* Ni(Me-amd) adsorbed on Si-terminated NiSi2(111) precovered with 5.2 Cl per nm², 1.15 nm² cell, Me-amd: N,N'-dimethylacetamidinate: rev-vdW-DF2 nearest-neighbour Ni_ads–Si_surf distance 2.21 angstrom, shortest bond between an Ni atom of the adsorbate and an Ni atom of the surface 2.58 angstrom, nearest-neighbour N_ads–Si_surf distance 1.81 angstrom, nickel–nitrogen bond length in the adsorbate 1.92 angstrom, longest carbon-nitrogen bond length in the adsorbate 1.47 angstrom, C–C bond distance in the adsorbate 1.50 angstrom